Compound & Space group & Case & Theory & Remark & Result \\
\hline
D022 niobium trialuminide & - & Al3Ti-type structure & r²SCAN with spin–orbit coupling & not checked against measurements & areal ballistic conductance for transport normal to the (001) plane 0.0921 ×10¹⁵ S/m²; areal ballistic conductance for transport normal to the (100) plane 0.0845 ×10¹⁵ S/m²; areal ballistic conductance for transport normal to the (110) plane 0.0825 ×10¹⁵ S/m²; areal ballistic conductance for transport normal to the (101) plane 0.0902 ×10¹⁵ S/m²; areal ballistic conductance for transport normal to the (111) plane 0.0869 ×10¹⁵ S/m²; average Sharvin conductance per unit area over all plane orientations 0.0914 ×10¹⁵ S/m² \\
Si3N4 on the polar faces of Al0.25Ga0.75N & - & N atom (bonded to 3 Ga at 1.87 to 1.88 Å; 3.6 Å from the defect's centre; 0.8 Å into the Al0.25Ga0.75N from the interface at the N face (000-1) of Al0.25Ga0.75N) at a Si dangling bond (backed by three N) (charge 0; spin moment 1 μB; 1.0 Å into the amorphous Si3N4 from the interface at the N face (000-1) of Al0.25Ga0.75N) in a stack & r²SCAN ΔSCF on HSE06 geometries & atoms' shifts narrowly missed their lab check; one small model of the interface; the mean of any spin-split line & N 1s XPS chemical shift relative to the average binding energy inside defect-free Al$_{0.25}$Ga$_{0.75}$N -0.73 eV \\
In_n (n = 2) on O-precovered Ru(0001) (¼ ML O in hcp hollows, 2×2 periodicity) & - & lowest total energy among the structures sampled, no cluster-surface reaction & r²SCAN+rVV10 & this method missed its lab check; the slab's magnetism may be an artefact & average adatom–adatom binding energy per atom of the cluster, isolated-adatom reference (positive = attractive) 0.08 eV; E_(N−1) + E$_1$ − E$_N$ (adsorbed clusters and isolated adatom) 0.16 eV; energy released per atom on forming the adsorbed cluster from free gas-phase atoms (positive if exothermic) 3.22 eV \\
methylated a-SiO$_2$ slab modeling SiOCH, bearing 2.8 Si-CH$_3$ groups and 1.4 OH groups per nm² & - & reaction C-H* + RuO4 → C-(RuO4·H)* at a full inhibitor layer of butyl(dimethylamino)dimethylsilane (bound by SiMe2(nBu)(NMe2) + H* → SiC6H15* + C2H7N; 0.7 per nm²), surface cell area 1.45 nm², p = 10 Pa & transition-state theory on r²SCAN+rVV10 & not checked against measurements; one patch of a glass that a learned potential made; the slab may have a lower form; with estimated vibrations & base-10 logarithm of the Arrhenius A factor for reaction from the adsorbed precursor state in s⁻¹ at 250 °C 11.8; log10 of the forward rate constant from the adsorbed state (s⁻¹) at 250 °C -0.4 \\
a-HfO$_2$ slab with 6.7 surface OH per nm² & - & reaction TiCl4 → TiCl3* + Cl*, simulation cell cross-section 1.19 nm² & optB88-vdW//r²SCAN+rVV10 & r2SCAN+rVV10 missed its lab check on barriers; a lower path may exist; a proton moves first, over the path's highest saddle; one patch of a glass that a learned potential made; other bonds change too & transition-state energy (relative to the separated reactants, after a proton's move) -1.37 eV \\
amorphous In-Ga-Zn oxide (In:Ga:Zn = 2:1:1) & - & In atom (neighbours O at 2.02, 2.02, 2.13, 2.15 and 2.17 Å; nearest metal Zn at 3.08 Å; 2.52 Å from the defect) at interstitial H (charge +1; as a hydroxyl; nearest metals In at 2.4 Å, In at 2.5 Å, Ga at 2.6 Å, In at 2.8 Å and In at 3.0 Å) & LAK on r²SCAN geometries & such values missed their lab check, which had only other elements; a learned potential made the glass & quadrupole coupling constant C_Q of ¹¹⁵In -221 MHz; quadrupolar asymmetry 0.85 \\
the reaction Co(EtCp)* → Co* + (EtCp)* on Si-terminated CoSi2(111) & - & - & RPBE//rev-vdW-DF2 & no saddle was found on the path & E$_{max}$(proposed path) − E(adsorbed reactant) 1.47 eV \\
Ru(OH)⁺ → Ru⁺ + OH (gas phase) & - & - & ωB97M-V//ωB97X-D3(BJ) & not checked against measurements; an atom's spin-orbit lowering may be too small & dissociation energy D_0 2.65 eV \\
cubic diamond (carbon) & - & pair made of substitutional O and substitutional Be (O$_{C}$–Be$_{C}$), charge -2, Cs symmetry, atom: the defect's O, with 2 C and 1 Be as neighbours & r²SCAN & - & ω$_E$ (stiffest axis, all other atoms clamped) 814 cm^-1; second-highest vibrational wavenumber from the single-atom partial Hessian (all other atoms frozen) 799 cm^-1; Einstein wavenumber along the softest principal axis (all other atoms fixed) 561 cm^-1 \\
interface model of monoclinic HfO$_2$(001) on a-SiO$_2$ & - & O vacancy (charge +2; 1.8 Å into the monoclinic HfO2 from the interface; nearest its centre are O at 1.5 Å, O at 2.2 Å and Hf at 2.2 Å) in a stack & PBEsol on HSE06 geometries & atoms' shifts narrowly missed their lab check; one small model of the interface; atoms move off their sites & defect-induced initial-state O 1s CLS of a single atom at 1.5 Å from the centre of the defect 1.88 eV; initial-state ΔBE(O 1s) due to the defect (single atom, lower ΔBE of 2 site types 2.2 Å from defect center) 0.82 eV; initial-state ΔBE(O 1s) due to the defect (single atom, higher ΔBE of 2 site types 2.2 Å from defect center) 1.19 eV; defect-induced initial-state Hf 4f CLS of a single atom at 2.2 Å from the centre of the defect 0.78 eV; defect-induced initial-state Hf 4f CLS of a single atom at 2.3 Å from the centre of the defect 1.25 eV; defect-induced initial-state Hf 4f CLS of a single atom at 2.4 Å from the centre of the defect 0.61 eV \\
NbOI$_2$-type NbOBr$_2$ monolayer & - & polar initial guess, then relaxed & r²SCAN & not checked against measurements & E$_v$ vs. top-surface vacuum level -5.957 eV; conduction band edge with respect to the vacuum level above the slab -4.836 eV \\
a shorted capacitor of polar (Pca21) Hf0.5Zr0.5O2 (001) between W(110) electrodes & - & 8 cation planes thick, ordered alloy, bcc W strained to fit the film, single domain, polarization counted from cubic fluorite, with Si in place of all the outermost cations at its top interface & r²SCAN+rVV10 & not checked against measurements; an interface reacted & difference in average electron barrier height of the two interfaces (polarization up minus down) -0.50 eV; [E(P↑) − E(P↓)]/A 0.18 J/m2; voltage on the top electrode that equalizes the depths of the two ferroelectric wells, to first order -0.17 V \\
*Ru(PF$_3$)$_2$ → *Ru(PF$_3$) + *PF$_3$ on the Al-terminated (100) facet of RuAl & - & - & harmonic transition-state theory on rev-vdW-DF2 & this method missed its lab check on barriers & log10 of the rate constant of the forward reaction in s⁻¹ at 200 °C -6.6; log10 of the rate constant of the forward reaction in s⁻¹ at 300 °C -3.0; log10 of the rate constant of the forward reaction in s⁻¹ at 400 °C -0.4 \\
cyclo[CH(SiI)CHCHCHCH]* → Cp* + SiI* (* = adsorbed) on Si-terminated tetragonal MoSi$_2$(112) & - & - & harmonic transition-state theory on optB88-vdW//rev-vdW-DF2 & the same calculation in rev-vdW-DF2 missed its lab check on barriers & log10 of the rate constant of the forward reaction in s⁻¹ at 200 °C 4.5; log10 of the rate constant of the forward reaction in s⁻¹ at 300 °C 6.0; log10 of the rate constant of the forward reaction in s⁻¹ at 400 °C 7.1 \\
gaseous AlBrI2 & - & 10 Pa diluted in 100 Pa N$_2$ & unimolecular rate theory on ωB97M-V//PBE0-D3(BJ) & this method missed its lab check on main-group rates & log10 of the upper limit to the total single-step unimolecular decomposition rate in s⁻¹ at 100 °C -30.4; log10 of the upper limit to the total single-step unimolecular decomposition rate in s⁻¹ at 200 °C -21.4; log10 of the upper limit to the total single-step unimolecular decomposition rate in s⁻¹ at 300 °C -15.6; log10 of the upper limit to the total single-step unimolecular decomposition rate in s⁻¹ at 400 °C -11.6 \\
boron-doped wurtzite Al$_{0.75}$Sc$_{0.25}$N (8.33% of cation sites) & - & (0001) thin film under +2% biaxial strain, one quasirandom Al$_{32}$Sc$_{12}$B$_4$N$_{48}$ supercell, monodomain state & r²SCAN+rVV10 & this method missed its lab check & d33,f (clamped film, out-of-plane) 14.43 pm/V \\
gaseous WO2(NMe2)2⁻ & - & doublet, anion of: bis(dimethylamido)dioxotungsten & ωB97X-D3(BJ) & - & stockholder (Hirshfeld) charge on W 0.59 e; Hirshfeld net atomic charge on each oxygen -0.50 e; Hirshfeld charge on each NMe2 ligand -0.30 e; Hirshfeld N$_α$ − N$_β$ for the W atom 0.76; Hirshfeld atomic spin population of each O 0.03; Hirshfeld (stockholder) spin population of each dimethylamido moiety 0.09 \\
(001) face of silicon (2×1 structure, rest of the surface covered with H) & - & band of the antisymmetric Si-H stretch of SiH2 bonded to two Si (one mode per cell) at the reacting site after the step Si2H6(g) → Si2H5* + H* (at the two atoms of one dimer (bare Si and bare Si)), supercell cross-section 2.4 nm² & GGA-PBEsol & not checked against measurements; the product may have lower forms & IR intensity per cell from the dynamic dipole normal to the surface 7.7 km/mol \\
Cu$_4$Nb$_5$Si$_4$ & I4/m & crystal structure from r2SCAN & r²SCAN & - & average Fermi velocity 3.68 ×10⁵ m/s \\
monoclinic gallium(III) oxide & - & Y-for-Ga substitution (Y$_{Ga}$), neutral defect on the octahedrally coordinated Ga site & r²SCAN + T-matrix & not checked against measurements & resonance frequency for phonon scattering 2.3 THz \\
the gas-phase dissociative ionization e⁻ + SiH2(NsBu2) → SiH(NsBu2)⁺ + H + 2 e⁻ & - & - & B2GP-PLYP-D3(BJ)//ωB97X-D3(BJ) & not checked against measurements & 0 K thermochemical threshold energy 9.64 eV \\
regular O site near the interface between amorphous InGaZnO$_4$ and amorphous SiO$_2$ on top of it & - & 2.2 Å into the amorphous InGaZnO4 from interface 1, total charge +1, reaction: O-H → H on another O, sought towards the channel's middle & HSE06 + transition-state theory with a kT/h prefactor & one path at one site in one model; the products have a lower arrangement; not checked against measurements & zero-point-corrected log10 of the reverse reaction rate in s⁻¹ at 125 °C 9.7; zero-point-corrected log10 of the reverse reaction rate in s⁻¹ at 400 °C 11.2 \\
aqueous half-reaction [Cu(NCS)(H2O)5]⁺ + e⁻ ⇌ [Cu(NCS)(H2O)3] + 2 H2O & - & ligand, in any protonation state: thiocyanate & ωB97M-V/C-PCM//B3LYP-D4 with no outer waters and a literature proton hydration energy & the same calculation in ωB97M-V/SMD missed its lab check & E⁰ vs. standard hydrogen electrode 0.87 V \\
decomposition of chemisorbed or physisorbed Ti(NH$_3$)F$_4$ to surface-bound Ti(NH$_3$)F$_3$ and F on N/Ti-terminated TiN(100) & - & - & harmonic transition-state theory on RPBE//rev-vdW-DF2 & a lower minimum than the products' lies just after the saddle & log10 of the reverse rate coefficient in s⁻¹ per surface site at 300 °C, for unit coverages of the reacting species 7.6 \\